{"formula": "gaseous tris(dimethylamido)(isopropyl)tin (Sn(iPr)(NMe2)3)", "case": "Sn atom (bonded to 3 N and C), gas phase, single molecule", "xc": "RPBE ΔSCF on r2SCAN+rVV10 geometries", "remark": "its calibration, in a metal, may not carry over", "Sn 3d5/2 core ionization energy (vacuum-level reference, calibrated using one measured peak) [eV]": 491.11}
{"formula": "bare (111)-oriented iridium surface", "case": "Sn atom (bonded to 4 N, and to 2 Ir of the surface) of intact adsorbed Sn(NMe2)4, θ = 0.98 nm⁻²", "xc": "PBEsol ΔSCF on r2SCAN+rVV10 geometries", "remark": "its lab check passed, but had no case like this; partly dissociated, with a bond stretched by over 18%; its calibration, in a metal, may not carry over; at best metastable, as a reacted form is lower", "binding energy Eb of the tin 3d5/2 level with respect to the Fermi energy after calibration to one experimental line [eV]": 484.99}
{"formula": "α-cristobalite SiO2(101) with 4.9 single silanols per nm²", "case": "Sn atom (bonded to 4 Cl, and to O of the surface) of intact adsorbed SnCl4, coverage 0.61 per nm²", "xc": "PBEsol ΔSCF on r2SCAN+rVV10 geometries", "remark": "its lab check passed, but had no case like this; its calibration, in a metal, may not carry over", "binding energy Eb of the tin 3d5/2 level with respect to the vacuum level of the surface without adsorbates (calibrated to one measured line) [eV]": 493.63}
{"formula": "O(2×2)/Ru(0001) surface with hcp-site O at 1/4 ML coverage", "case": "Sn atom (bonded to O of the surface) of reacted SnCl4 (split into Cl3Sn (on O and Ru) and Cl (on Ru)), θ = 0.99 nm⁻²", "xc": "r2SCAN ΔSCF on r2SCAN+rVV10 geometries", "remark": "its lab check passed, but had no case like this; its calibration, in a metal, may not carry over; other products may be lower", "binding energy Eb of the tin 3d5/2 level with respect to the Fermi energy after calibration to one experimental line [eV]": 486.64}
{"formula": "pristine rutile SnO2(110)", "case": "surface Sn atom (bonded to 5 O, and to Cl of the adsorbate; 1.3 Å below the adsorbate-free surface's top heavy atom) beside the adsorbed product of the step HfCl4 → HfCl3* + Cl*, θ = 0.78 nm⁻²", "xc": "r2SCAN ΔSCF on r2SCAN+rVV10 geometries", "remark": "its lab check passed, but had no case like this; its calibration, in a metal, may not carry over; the product may have lower forms", "binding energy Eb of the tin 3d5/2 level with respect to the vacuum level of the surface without adsorbates (calibrated to one measured line) [eV]": 493.21}
{"formula": "gaseous bis(bis(trimethylsilyl)amido)tin (Sn(hmds)2)", "case": "Sn atom (bonded to 2 N), isolated molecule", "xc": "RPBE ΔSCF on r2SCAN+rVV10 geometries", "remark": "its calibration, in a metal, may not carry over", "Sn 3d5/2 core ionization energy (vacuum-level reference, calibrated using one measured peak) [eV]": 491.55}
{"formula": "bare, unpassivated (110) RuAl", "case": "Sn atom (bonded to 4 N, and to 2 Al and 2 Ru of the surface) of intact adsorbed Sn(NMe2)4, θ = 1.00 nm⁻²", "xc": "RPBE ΔSCF on r2SCAN+rVV10 geometries", "remark": "its lab check passed, but had no case like this; partly dissociated, with a bond stretched by over 18%; its calibration, in a metal, may not carry over; at best metastable, as a reacted form is lower", "binding energy Eb of the tin 3d5/2 level with respect to the Fermi energy after calibration to one experimental line [eV]": 485.54}
{"formula": "bare, unpassivated (110) NiAl", "case": "Sn atom (bonded to 4 N, and to Ni of the surface) of intact adsorbed Sn(NMe2)4, θ = 1.08 nm⁻²", "xc": "PBEsol ΔSCF on r2SCAN+rVV10 geometries", "remark": "its lab check passed, but had no case like this; partly dissociated, with a bond stretched by over 18%; its calibration, in a metal, may not carry over", "binding energy Eb of the tin 3d5/2 level with respect to the Fermi energy after calibration to one experimental line [eV]": 485.71}
{"formula": "gaseous tin tetraiodide (SnI4)", "case": "Sn atom (bonded to 4 I), gas phase, single molecule", "xc": "HSE06 ΔSCF on r2SCAN+rVV10 geometries", "remark": "its calibration, in a metal, may not carry over", "Sn 3d5/2 core ionization energy (vacuum-level reference, calibrated using one measured peak) [eV]": 493.93}
{"formula": "NiSi(010) (clean surface, Pnma indexing, b = shortest axis)", "case": "Sn atom (in Cl2Sn; bonded to 2 Cl, and to Si of the surface) of reacted SnCl4 (split into Cl2Sn (on Ni and Si) and 2 × Cl (on Si)), θ = 0.89 nm⁻²", "xc": "PBEsol ΔSCF on r2SCAN+rVV10 geometries", "remark": "its lab check passed, but had no case like this; the thin slab distorts; the surface is metastable, as it has a lower form; its calibration, in a metal, may not carry over; other products may be lower", "binding energy Eb of the tin 3d5/2 level with respect to the Fermi energy after calibration to one experimental line [eV]": 485.58}
{"formula": "bare (110)-oriented molybdenum surface", "case": "Sn atom (bonded to 4 N, and to 2 Mo of the surface) of intact adsorbed Sn(NMe2)4, θ = 0.89 nm⁻²", "xc": "PBEsol ΔSCF on r2SCAN+rVV10 geometries", "remark": "its lab check passed, but had no case like this; its calibration, in a metal, may not carry over; at best metastable, as a reacted form is lower", "binding energy Eb of the tin 3d5/2 level with respect to the Fermi energy after calibration to one experimental line [eV]": 485.38}
{"formula": "bare Si(100), with buckled dimers (p(2×2))", "case": "Sn atom (in C6H18N3Sn; bonded to 3 N) of reacted Sn(NMe2)4 (split into C6H18N3Sn (on Si) and C2H6N (on Si)), coverage 0.85 per nm²", "xc": "HSE06 ΔSCF on r2SCAN+rVV10 geometries", "remark": "its lab check passed, but had no case like this; its calibration, in a metal, may not carry over; other products may be lower", "binding energy Eb of the tin 3d5/2 level with respect to the vacuum level of the surface without adsorbates (calibrated to one measured line) [eV]": 491.56}